The reaction O-WF5* + H2O2 → O-WF4(OOH)* + HF (co-reactant's ligand exchange; following O-H* + WF6 → O-WF5* + HF; the grafted W is bonded to one O of the surface) on α-cristobalite SiO2(101) with 4.9 single Si-OH groups per nm² (A = 1.63 nm² per surface cell) was studied in transition-state theory on HSE06-D3(BJ)//r²SCAN+rVV10 (remark: r2SCAN+rVV10 missed its lab check on barriers; a lower path may exist; the products lie above the transition state), where its log10 of the rate constant in s⁻¹ from the adsorbed state at 300 °C equals 2.2 and its log10 of the rate constant in s⁻¹ from the adsorbed state at 400 °C equals 3.4.